formula & space group & method & volume per atom [Å^3/atom] \\
\hline
rhombohedral MnFeScSrO₆ & R3, rhombohedral & PBE & 11.4 \\
YRu$_2$Si$_2$ & I4/mmm & r2SCAN & 16.6 \\